AlHCl2 adsorbed on W(110) was studied in rev-vdW-DF2, where its d_min(Al–W), adsorbate Al to surface W equals 2.66 angstrom, its d_min(Cl–W), adsorbate Cl to surface W equals 2.60 angstrom, its d_min(H–W), adsorbate H to surface W equals 1.84 angstrom, its longest Al–Cl bond in the adsorbed species equals 2.44 angstrom and its Al–H bond length in the adsorbate equals 1.80 angstrom.